Simulation summary

[r2SCAN + Boltzmann transport with a constant mean free path] L21 AlHfCu₂, r2SCAN structure (remark: this method missed its lab check): ordinary Hall effect (OHE) coefficient at 295 K (weak field, negative for electrons) = -2.24 ×10⁻¹⁰ m³/C
[harmonic transition-state theory on optB88-vdW//rev-vdW-DF2] the reaction MoOCl4* → MoOCl3* + Cl* on Mo(321) precovered with 10.8 O per nm², 1.11 nm² cell (remark: the same calculation in rev-vdW-DF2 missed its lab check on clean surfaces' barriers; the barrier may be too high, as the path starts above the reactants' lowest state; the layer rearranges into a higher form than its reference, and a lower one may exist; may be too fast, as any rise to the separated fragments isn't counted): log₁₀ of the reaction probability per gas-surface collision at 300 °C, without blocking by the layer = 0.0
[PBE0-D3(BJ)/SMD//B3LYP-D4 with no outer waters] aqueous conversion of [Hf(C2H3O2)(OH)3(H2O)2] (distorted octahedral, singlet, ligand bound by 1 carboxyl O) to [Hf(C2H3O2)(OH)3(H2O)2] (pentagonal bipyramidal, singlet, ligand bound by 2 carboxyl O), ligand, in any protonation state: acetate (remark: not checked against measurements): standard Gibbs energy difference (products − reactants) at 25 °C = 15.3 kJ mol⁻¹
[r2SCAN+rVV10] SiH3(NiPr2) adsorbed on amorphous SiO2 with 4.1 OH per nm², coverage 0.69 per nm², intact (remark: one small patch, and a learned potential made the glass; the surface is metastable, as it has a lower form; at best metastable, as a reacted form is lower in r2SCAN+rVV10): E_def(surface) = 0.16 eV, adsorbate deformation energy = 0.13 eV, interaction energy of adsorbate and substrate frozen in their adsorbed geometries = -1.17 eV, nonlocal correlation contribution to the adsorption energy (dispersion) = -0.39 eV
[r2SCAN+rVV10] β-Si₃N₄(0001) slab capped with 6.0 OH/nm² and 6.0 NH/nm², etch step (*N)2(*NH)Si(OH) + HCl(g) → (*N)2(*NH)SiCl + H2O(g) (HCl replacing OH), 1.50 nm² cell (remark: the surface is metastable, as it has a lower form; charges from the smooth valence density): Bader charge on the reacting Si in the TS = 2.98 e, Bader charge on the reacting O in the TS = -1.35 e, Bader charge on the reacting Cl in the TS = -0.73 e, Bader charge on the reacting H in the TS = 0.68 e
[DFT (r2SCAN)] Pd2Al3 (P-3m1), D513 structure, in tension along [0001], other stresses relaxed: true stress σ at a tensile strain of 15% = 16.7 GPa, true stress σ at a tensile strain of 17.5% = 16.9 GPa, true stress σ at a tensile strain of 20% = 16.8 GPa, true stress σ at a tensile strain of 22.5% = 15.7 GPa
[hybrid DFT (HSE06)] wurtzite ZnO with 8.33% Li and 8.33% In on the cation sublattice, stress-free, one quasi-random Zn40Li4In4O48 cell, single domain (remark: not checked against measurements): stiffness coefficient C11 = 191 GPa, stiffness coefficient C12 = 107 GPa, stiffness coefficient C13 = 88 GPa, stiffness coefficient C33 = 166 GPa, stiffness coefficient C44 = 41 GPa
[B3LYP-D4/C-PCM] second saddle point along the path for aqueous-phase Si–N cleavage by HF₂⁻ in a Si(NHSiH₃)(NH₂)₂–NH₂ cluster representing silicon nitride, 3 further explicit waters, etchant at 1 mol/L, associative path; at this point: Si-N breaks: Si–N distance to the leaving group = 2.706 Å, modulus of the imaginary frequency ω_i = 91 1/cm
[ωB97M-V//ωB97X-D3(BJ)] gas-phase dissociation Nb(OMe)2⁺ → Nb(OMe)⁺ + OCH3 (remark: not checked against measurements): reaction energy for dissociation at 0 K = 4.61 eV
[r2SCAN+rVV10//rev-vdW-DF2] splitting of chemisorbed Al(CH₃)₂ClI into adsorbed Al(CH₃)₂Cl and an iodine adatom on Al-terminated θ-CuAl₂(001) (remark: the same calculation in rev-vdW-DF2 missed its lab check; the saddle has no imaginary mode on a rigid slab; the top lies below the separated reactants or products): E_TS − E_IS, with the adsorbed reactant as initial state = -0.02 eV
[PBEsol on r2SCAN geometries] CdS (P63mc), inversion domain boundary of the type IDB* on (10-10), under 3% compressive strain along the plane's normal, counting the work against that constant stress (remark: not checked against measurements): fault energy per unit area = 131 mJ/m²
[rev-vdW-DF2] SiI₃(ads) on Cu(111) (remark: some starts fell apart, so it may be short-lived): d_min(I–Cu), adsorbate I to surface Cu = 2.83 Å, d_min(Si–Cu), adsorbate Si to surface Cu = 2.41 Å, r(I–Si) within the adsorbate = 2.66 Å
[r2SCAN+rVV10] substrate-free Hf₀.₅Zr₀.₅O₂ film with a thickness of 4 cation layers, cut parallel to the (101) plane of the polar Pca21 crystal, polar axis c, Hf and Zr in alternate planes, with 3 H2O taken up on each face and 1 × (H⁺ taken off on the positive face and H⁺ added on the negative face) per 37 Å² cell (remark: not checked against measurements): mean bond distance to the cation for 1-coordinate H₂O on the negatively polarised face = 2.35 Å, average Bader charge q_B of H₂O attached to 1 cation on the negatively polarised face = 0.00 e
[DFT (r2SCAN)] amorphous In-Ga oxide (In:Ga = 1:2), In atom (bonded to 5 O; 3.34 Å from the defect) at interstitial H (charge -1; as H on metal; nearest metals In at 1.8 Å, Ga at 1.9 Å, Ga at 3.2 Å, In at 3.3 Å and Ga at 3.7 Å) (remark: not checked against measurements; a learned potential made the glass; usually not the lowest form at this charge; without the cell's charged background, about 0.2 eV higher per unit of positive charge; with the core hole its sign may differ): initial-state ΔBE(In 1s) vs. the In mean in the defect-free film = -0.23 eV, change in the atom's initial-state In 1s binding energy on introducing the defect = -0.04 eV
[r2SCAN+rVV10] organosilicate glass (SiCOH) with two methyl groups to three Si (modelled as Si27C18O45H54), one Xe atom, at one cell's bottleneck, centred 1.86 Å from the nearest atom of the undisturbed glass, closest contact Xe to H 3.00 Å, at the transition state (remark: the glass is a bond-switching model; one of the path's saddles is unconfirmed, so the barrier may be too low; a lower path may be missing): highest harmonic frequency of the guest (host atoms fixed) = 70 1/cm, 2nd highest harmonic frequency of the guest (host atoms fixed) = 60 1/cm
[HSE06 on r2SCAN geometries] In-Ga-Zn oxide (amorphous, 3:1:2 metal atomic ratio), In atom (bonded to 5 O; 2.74 Å from the defect) at interstitial H (charge -1; as a hydroxyl; nearest metals Ga at 2.3 Å, In at 2.7 Å, In at 2.7 Å, Zn at 3.1 Å and In at 3.2 Å) (remark: such values missed their lab check, which had only other elements; a learned potential made the glass; metals trap two of the electrons, and in HSE06 such forms are almost never as stable as charge +1; includes a lasting rearrangement of the glass): indium-115 quadrupolar coupling C_Q = -205 MHz